Calculated properties

DFT-HSE06 run on KBiTe2 (R-3m) finished: atomic volume = 37.0 Å³/atom
DFT-HSE06 run on Li4NCl (R-3m, No. 166) finished: calculated minimum vertical gap between the valence and conduction bands = 3.04 eV
DFT-HSE06 run on AlNbSe4I4 (P-1, No. 2) finished: calculated band-gap energy = 0.00 eV
DFT-r2SCAN run on Y3BC3 (Cmcm) finished: crystallographic density Dx = 4.91 g/cc, E_compound − E_competing phases = -29 meV atom⁻¹, E_coh = 6.50 eV per atom, D(EF) = 0.092 per eV per atom